{"compound": "monoclinic GeSi6Sn", "space_group": "Cm, #8", "system": "Cm ordered phase, 50% dissimilar pairs", "method": "LDA", "total-energy difference E − E(ordered P-42m) [meV atom⁻¹]": -2.841}